trigonal Hg5W3S6 (P31m) by r2SCAN+rVV10 -> formation energy -0.54 eV/atom